First-principles data

According to rev-vdW-DF2, the band of the rock of CH3 bonded to N (the highest in wavenumber of 3 such; 3 modes per cell) at the reacting site before the step O-Mo(NMe2)3* → O-MoH(NMe2)2* + MeN=CH2 (earlier: Mo(NMe2)4 binds at O-H and loses NMe2 as HNMe2) on Q³ α-cristobalite SiO<sub>2</sub>(101) surface (4.9 SiOH nm⁻²) (simulation cell of 1.6 nm²) (remark: such values missed their lab check in r2SCAN+rVV10) has a harmonic vibrational frequency (intensity-weighted average) of 1217 cm^-1.